Computed values

[r²SCAN with HSE06's shift] amorphous silicon oxynitride (N/(N+O) = 0.37) (remark: a learned potential made the glass): calculated Tauc optical gap = 5.35 eV, refractive index n at λ = 633 nm = 1.709
[r²SCAN] amorphous silicon boron magnesium oxynitride (B/(Si+B+Mg) = 0.27, Mg/(Si+B+Mg) = 0.25, N/(N+O) = 0.1) (remark: a learned potential made the glass): low-frequency dielectric constant = 5.44